With PBE, we obtain for rhombohedral Ta2LiKO6 (space group R3, no. 146) ((0001) in-plane biaxial strain of +1.2%) a (0001) out-of-plane strain of -0.893 %.
Calculations on Nb3WO8 (space group Immm) (-1.5% uniaxial strain along [010], other dimensions held) with PBEsol yield a calculated band-gap energy of 0.00 eV.
Calculations on tetragonal CaNa2NI (space group P4/mmm, no. 123) (-1.5% uniaxial strain parallel to [100]) with PBE+D2 yield a V/N of 21.6 Å³ per atom.
With PET-OMat-S (machine-learned potential), we obtain for monoclinic Pt3CoGeSi3 (space group Pm, no. 6) (-0.75% uniaxial strain parallel to [100]) a total energy per atom referenced to zero strain of 0.384 meV atom⁻¹ and a σ_uniaxial (tensile > 0) of -1.112 GPa.
Calculations on a freestanding sheet of MoCl3 (both in-plane lattice constants changed by +3.6%) with PBE yield a largest atomic spin magnetic moment of 0.000 μB.
With r2SCAN, we obtain for RuRhAl2 (space group P4/mmm) an average DOS within approximately ±0.2 eV of the Fermi level of 0.337 states/eV per atom and a mean Fermi velocity ⟨vF⟩ of 6.755 10⁵ m/s.
With PET-OMat-S (machine-learned potential), we obtain for TiCrCN (space group R3m) (remark: not the ground state) a shear modulus (VRH average) of 105.2 GPa, a modulus of elasticity (Hill average) of 271.7 GPa, an elastic stiffness c11 of 375.8 GPa, an elastic stiffness c12 of 147.6 GPa, an elastic stiffness c13 of 124.3 GPa and an elastic stiffness c33 of 405.7 GPa.
Calculations on Sn2HfRuO6 (space group P4/mmm) (at 8 GPa) with PBEsol yield a V/N of 12.3 Å³ per atom.
Calculations on FeNiB (space group Fmmm) (-2% biaxial strain in the (010) plane) with LDA yield an average DOS within approximately ±0.2 eV of the Fermi level of 0.782 states/eV per atom, a spin polarisation near the Fermi level of -19.99 % and a largest atomic spin magnetic moment of 1.887 μB.
Calculations on cubic HgNiF3 (space group Pm-3m, no. 221) (AFM stacking of FM (110) layers) with BLYP+U yield an average DOS within approximately ±0.4 eV of the Fermi level of 0.345 states/eV per atom and a largest atomic spin magnetic moment of 1.862 μB.
With PBE, we obtain for monoclinic ordered ZnS0.75Te0.25 (space group Cm, no. 8) (remark: without LO-TO splitting) a top zone-centre optical mode of 293 1/cm.
Calculations on AgAu3Cu2Sn2 (space group Pm) (-3% biaxial strain in the (001) plane) with PBE yield a maximum first-shell Ag–neighbour separation r_max of 3.080 angstrom and a (001) out-of-plane strain of 5.004 %.
Calculations on monoclinic TaPb2LaO6 (space group C2/m, no. 12) ((001) in-plane biaxial strain of +1.5%) with PBEsol yield a maximum first-shell O–neighbour separation r_max of 2.018 angstrom and a (001) out-of-plane strain of -2.288 %.
Calculations on hexagonal AgAu2Sb (space group P-6m2, no. 187) with PBE+D3(BJ) yield an average DOS within approximately ±0.2 eV of the Fermi level of 0.452 states/eV per atom and a mean Fermi velocity ⟨vF⟩ of 8.180 10⁵ m/s.
Calculations on cubic Cd2PtLi (space group Fm-3m, no. 225) with PBEsol yield an average DOS within approximately ±0.2 eV of the Fermi level of 0.316 states/eV per atom, a mean Fermi velocity ⟨vF⟩ of 10.59 10⁵ m/s, a shear modulus (VRH average) of 27.73 GPa, a modulus of elasticity (Hill average) of 76.21 GPa, an elastic stiffness c11 of 110.0 GPa and an elastic stiffness c12 of 96.50 GPa.
Calculations on trigonal SnPdAuBi (space group P3m1, no. 156) with PBEsol yield a wavenumber of the lowest-lying optical phonon at the Brillouin zone centre (negative if imaginary) of 69.77 1/cm.
Calculations on Ga5P2As2Sb (space group R3m) (+3% biaxial strain in the (0001) plane) with PBE yield a total energy per atom referenced to zero strain of 16.86 meV atom⁻¹ and a half-trace of the in-plane stress tensor (compression negative) of 3.703 GPa.
Calculations on SrAlGe (space group P-6m2) with PET-OMat-S (machine-learned potential) yield a wavenumber of the lowest-lying optical phonon at the Brillouin zone centre (negative if imaginary) of 62.91 1/cm.
With PBE+U, we obtain for tetragonal FePtF4 (space group I4/mcm, no. 140) a V/N of 12.6 Å³ per atom.
With PBE, we obtain for InAlN2 (space group R-3m) (remark: doubtful: it includes the strain energy of another functional's geometry) a formation energy from the elements of -0.30 eV atom⁻¹.
Calculations on rhombohedral AuLiF6 (space group R-3, no. 148) ((0001) in-plane biaxial strain of -1.6%) with LDA yield a total energy per atom referenced to zero strain of 1.404 meV atom⁻¹ and a half-trace of the in-plane stress tensor (compression negative) of -1.347 GPa.
With r2SCAN, we obtain for monoclinic Sn3GePb3 (space group Cm, no. 8) a ρ of 6.908 g/cm3, an average distance from each atom to its closest neighbor of 2.805 angstrom, an a-axis lattice constant of 15.51 angstrom, a b-axis lattice constant of 4.656 angstrom, a c of 14.07 angstrom and a conventional unit cell angle β of 96.05 degrees.
Calculations on trigonal ordered In0.5Ga0.5Sb (space group P3m1, no. 156) (shear strain of +4.5% between the [11-20] and [1-100] directions) with LDA yield a wavenumber of the lowest-lying optical phonon at the Brillouin zone centre (negative if imaginary) of 29.76 1/cm.
Calculations on baddeleyite-type HfO2 (-2.25% biaxial strain in (001), no Poisson relaxation) with vdW-DF-cx yield a CBM effective mass of 1.12 m₀.